r2SCAN run on scheelite-type scandium orthovanadate in I41/a finished: elastic shear modulus = 52 GPa, Young modulus = 143 GPa
r2SCAN+rVV10 run on KTlGeSe3 in C2/m finished: V/N = 30.0 Å³/atom
DD-r2SCANH with spin-orbit coupling run on CsLiHgTe2 in I-4m2 finished: lowest direct band-to-band transition energy minus band gap in DD-r2SCANH = 0.00 eV
r2SCAN+U run on Mn2TiO4 (manganese orthotitanate) in Imma finished: magnetic moment = 0.00 μB/atom; vs experimental value: Mn2TiO4 (spinel, Fd-3m): saturation moment per atom 0.0643 μB
r2SCAN run on Ag2Ti3 in I4/mmm finished: volumetric mass density = 6.96 g/cc, E_hull (compound itself excluded from the hull) = 46 meV per atom, E_coh = 3.96 eV/atom, density of states at the Fermi energy = 0.72 per eV per atom
r2SCAN run on orthorhombic CrVO4 in Cmcm, temperature: 300 finished: relative weight of four-phonon processes in the scattering of heat-conducting phonons at room temperature (r2SCAN Boltzmann transport) = 3.2 %, phonon mean free path at 50% cumulative lattice thermal conductivity at room temperature (BTE, r2SCAN) = 76.6 nm
PBEsol run on ScHf2N3 in P-3m1 finished: ω_ln = 32.1 meV, clean-limit London penetration depth = 34 nm, coherence length ξ of the defect-free superconductor = 318 nm, spread of SC gap Δ(k) over the FS = 48 %
HSE06 run on Cd4TeS3 in R3m finished: magnetic moment = 0.00 μB/atom